Computed values

## MoSbF6 in R-3
r²SCAN+rVV10 results
largest spin moment on one atom: 1.985 μB

## Zr3C2 in P-3m1
vdW-DF3-opt2 results
density of states within about 0.2 eV of the Fermi level: 0.511 states/eV per atom
shear modulus (Hill average): 61.95 GPa
Young's modulus (Hill average): 163.1 GPa
elastic constant C11: 320.0 GPa
elastic constant C12: 96.82 GPa
elastic constant C13: 70.32 GPa

## PdCu2Al3 in P4/mmm
PBEsol results
bulk modulus: 141 GPa

## Pt5AgSi in P4/mmm
PBEsol results
resistivity from phonons at 300 K (in the basal plane): 11.89 μΩ cm
resistivity from phonons at 300 K (along c): 14.92 μΩ cm
electron-phonon coupling constant λ: 0.398
electrons' mean free path at 300 K: 7.863 nm

## ZrGa2Si in P4/mmm, on the lattice of ZrGa2Al
r²SCAN results
density of states within about 0.2 eV of the Fermi level: 0.468 states/eV per atom
Drude plasma energy (mean over directions): 7.330 eV
Drude plasma energy (in the basal plane): 7.158 eV
Drude plasma energy (along c): 7.664 eV
resistivity times mean free path, ρλ (mean over directions): 8.823 10⁻¹⁶ Ω m²
resistivity times mean free path, ρλ (in the basal plane): 9.212 10⁻¹⁶ Ω m²

## yttrium oxide in Pbcn, at 10 GPa
r²SCAN results
lowest optical phonon at the zone centre (negative if imaginary): 94.43 cm⁻¹
mean electronic relative permittivity: 4.024
long-wavelength refractive index (mean over directions): 2.006
measured: Y2O3 (Ia-3) at ambient pressure: electronic permittivity = 3.64, refractive index = 1.859 (at 4000 nm, 295 K)

## Ta2Nb3Mn in R-3m
MACE-MPA-0 (machine-learned potential) results
bulk modulus: 184 GPa

## Rb4BeP2 in R-3m
r²SCAN+D3(BJ)-ATM results
energy of formation: -0.49 eV per atom

## InAl2Sn in Fm-3m
MS-PBEl results
calculated band gap: 0.00 eV

## Ga4PAs3 in Pm, on the lattice of Al4PAs3
r²SCAN results
mean distance to the nearest neighbour: 2.414 Å
mean distance from the Ga site to its 4 nearest neighbours: 2.436 Å

## hcp Au in P63/mmc
BLYP results
remark: without LO-TO splitting
top optical phonon: 105 cm⁻¹

## Cu2SbTe in Amm2
PBEsol results
lowest optical phonon at the zone centre (negative if imaginary): 86.39 cm⁻¹
electron-phonon coupling constant λ: 0.483
electrons' mean free path at 300 K: 7.112 nm

## V2Ti2CN in Pm
PET-OMat-S (machine-learned potential) results
lowest optical phonon at the zone centre (negative if imaginary): 134.7 cm⁻¹

## La2AgSi in Fm-3m
PBEsol results
bulk modulus: 64 GPa

## MgY2HfO6 in R-3
HSEsol results
remark: without LO-TO splitting
top optical phonon: 712 cm⁻¹

## WTiSn2S8 in C2/m
r²SCAN results
energy of formation: -0.72 eV per atom